First-principles data

Calculations on AlZn₇Eu₂ in P4̄m2, No. 115 (uniaxial [110] strain of +2%) with MACE-MPA-0 (machine-learned potential) yield an energy relative to the unstrained structure of 1.206 meV per atom and a stress along the uniaxial loading direction (positive for tension) of 0.946 GPa.

Calculations on Si₂C₃ in Imma, No. 74 (ε_biax = +2.4% in the (010) plane) with r2SCAN+D3(BJ) yield an energy relative to the unstrained structure of 23.82 meV per atom and an average in-plane normal stress (+ tensile, − compressive) of 13.95 GPa.

Calculations on double perovskite YBa₂SbO₆ (shear strain of +6.75% between the [110] and [001] directions) with r²SCAN yield an energy relative to the unstrained structure of 16.38 meV per atom and a stress in shear of 5.175 GPa.

Calculations on BaCa5O6 in C2/m (-1.5% biaxial strain in the (001) plane) with rigid-ion Morse (force field) yield an energy relative to the unstrained structure of 3.283 meV per atom and an average in-plane normal stress (+ tensile, − compressive) of -2.421 GPa.

With PET-MAD-S 1.6 (machine-learned potential), we obtain for ordered Pd₄Te₀.₅Se₀.₅ in C2, No. 5 (ε_biax = +2% in the (001) plane) an energy relative to the unstrained structure of 3.851 meV per atom and an average in-plane normal stress (+ tensile, − compressive) of 1.714 GPa.

With PET-MAD-S 1.6 (machine-learned potential), we obtain for Cs2LiRhF6 in P-3m1 (+2% uniaxial strain along [11-20]) an energy relative to the unstrained structure of 0.786 meV per atom and a stress along the uniaxial loading direction (positive for tension) of 0.716 GPa.

Calculations on Nb₂O₅ in C2/m, No. 12 (shear strain of +3.38% between the [100] and [010] directions) with PET-OMAD-S (machine-learned potential) yield an energy relative to the unstrained structure of 2.026 meV per atom and a stress in shear of 1.054 GPa.

Calculations on TaMoTiC₃ in P3m1, No. 156 (uniaxial [0001] strain of -2%) with MACE-MPA-0 (machine-learned potential) yield an energy relative to the unstrained structure of 5.713 meV per atom and a stress along the uniaxial loading direction (positive for tension) of -8.599 GPa.

Calculations on NiVO4 in Imma (+2.4% biaxial strain in the (001) plane) with PBEsol (remark: doubtful) yield an energy relative to the unstrained structure of 16.09 meV per atom and an average in-plane normal stress (+ tensile, − compressive) of 11.45 GPa.

With r²SCAN, we obtain for Rb₂SbSeCl₅ in I4mm, No. 107 (shear strain of +1.12% between the [110] and [001] directions) an energy relative to the unstrained structure of 0.100 meV per atom and a stress in shear of 0.097 GPa.

Calculations on tetragonal scheelite VBiO₄ (ε_biax = -0.8% in the (001) plane) with SevenNet-l3i5 (machine-learned potential) yield an energy relative to the unstrained structure of 1.019 meV per atom and an average in-plane normal stress (+ tensile, − compressive) of -1.566 GPa.

Calculations on GaAlCs₂C₄O₁₂ in P1̄, No. 2 (uniaxial [100] strain of -2%) with PET-OMat-S (machine-learned potential) yield an energy relative to the unstrained structure of 2.150 meV per atom and a stress along the uniaxial loading direction (positive for tension) of -2.468 GPa.